Computed values

HSE06 gives neutral Pb on the Te site (site 2 of 4) in Pb$_3$Sn$_3$Se$_2$Te$_4$ (Cm, no. 8) (36-atom simulation cell) a computed gap between filled and empty levels of 0.000 eV.
PBEsol+DMFT gives a (001) film of Ag$_2$Cu$_3$Al intermetallic (thickness ≈ 13 Å, indices referred to the ordered cell, Ni substituted for the outermost Ag) a largest lasting moment of a d shell in the paramagnet of 0.216 μB, a largest instantaneous moment of a d shell of 0.977 μB and a mass enhancement of the quasiparticles of 1.445.
PBEsol+D3(BJ) predicts that CdHg$_2$S$_2$Se (Cmc2$_1$, no. 36) (remark: doubtful: it includes the strain energy of another functional's geometry) has an energy of formation of -0.36 eV/atom.
OFR2 predicts that the (100) facet of PdAu$_2$In intermetallic (I$\bar{4}$m2, no. 119) (10.3 Å thick film) has a work function of 4.60 eV.
PET-OMat-S (machine-learned potential) predicts that Y$_2$Sc$_2$Sb$_3$Te (Cmmm, no. 65) has a shear modulus (Hill average) of 32.70 GPa, a Young's modulus (Hill average) of 83.01 GPa, a highest zone-centre vibration of the computed cell of 190.7 cm⁻¹, an energy of mixing from Sc4Sb3Te and Y4Sb3Te in the Cmmm structure of 31.08 meV/atom, a Poisson's ratio (Hill average) of 0.269 and a longitudinal speed of sound in a polycrystal of 4.275 km/s.
HSE06 predicts that the neutral Zn vacancy in ordered Mg$_{0.5}$Zn$_{0.5}$S (I$\bar{4}$2d, no. 122) (32-atom simulation cell) has a computed widest gap near the Fermi level of 2.810 eV, a computed gap between filled and empty levels of 0.000 eV, a net spin moment of the cell of 2 μB and a largest spin moment on one atom of 0.293 μB.
r2SCAN-L predicts that AlB2-type tungsten diboride has a density of states within about 0.4 eV of the Fermi level of 0.460 states/eV per atom.
BEEF-vdW predicts that an Ag atom occupying an Au lattice site (next to 2 Ni and 6 Sn) in Ni$_2$Au$_3$CuSn$_6$ intermetallic (P$\bar{3}$1m, no. 162) (1/9 substitution) has a density of states within about 0.4 eV of the Fermi level of 0.453 states/eV per atom.
HSE06 predicts that the (101) facet of CuAl2-type dichromium boride (11.4 Å thick film) has a work function of 4.16 eV. As measured, Cr2B (phase not stated) has a work function of 2.46 eV (thermionic emission).
HSE12s gives AgCuTl2Cl6 (I4/mmm) a density of states within about 0.4 eV of the Fermi level of 0.203 states/eV per atom.
r²SCAN predicts that ZrTi$_2$N$_3$ (zirconium titanium nitride) (P$\bar{3}$m1, no. 164) has a density of states within about 0.4 eV of the Fermi level of 0.362 states/eV per atom.
r²SCAN predicts that Sc$_4$CSe$_2$S (I$\bar{4}$m2, no. 119) (remark: doubtful: the cell and its end members may not have kept one structure) has an energy of mixing from Sc4CS3 and Sc4CSe3 in the I4/mmm structure of 7.550 meV/atom.
LDA gives Cs$_2$InCrCl$_6$ (cesium indium chromium chloride) (Fm$\bar{3}$m, no. 225) (remark: not the ground state) a net moment of 0.30 μB/atom.
vdW-DF-C09 predicts that the (11$\bar{2}$0) facet of potassium hexafluoroosmate(V) (R$\bar{3}$, no. 148) (3.8 Å thick film) has a net moment of 0.38 μB/atom.
PBEsol+DMFT gives a Zn atom occupying an In lattice site (site 2 of 2) in CoIn intermetallic (P6/mmm, no. 191) (1/18 substitution) a largest lasting moment of a d shell in the paramagnet of 0.686 μB and a largest instantaneous moment of a d shell of 1.504 μB.
LDA gives an Al atom occupying a Ge lattice site in CoNiGe$_4$ (cobalt nickel germanide) (Fmmm, no. 69) (1/16 substitution) (remark: doubtful: it includes the strain energy of another functional's geometry) a substitution energy of -0.76 eV.